Computed values

Task: estimate the r2SCAN result for Ag2Li2MoO4 (space group C2/m) (constrained to the Na2Li2MoO4 lattice).
Answer: DOS near EF (about ±0.2 eV) 0.173 states/eV per atom, spin polarization near the Fermi level 49.14 % and maximum local spin moment 0.564 μ_B